Computed values

Calculations on C$_{2}$H$_{8}$Cl$_{2}$N$_{4}$NiS$_{2}$ [Cc, no. 9] with r²SCAN+rVV10 yield a mean atoms-in-molecules (AIM) charge on Ni of 0.94 e, a mean atoms-in-molecules (AIM) charge on C of 1.05 e, a mean atoms-in-molecules (AIM) charge on N of -1.30 e, a mean atoms-in-molecules (AIM) charge on H of 0.48 e, a mean atoms-in-molecules (AIM) charge on S of -0.15 e and a mean atoms-in-molecules (AIM) charge on Cl of -0.67 e.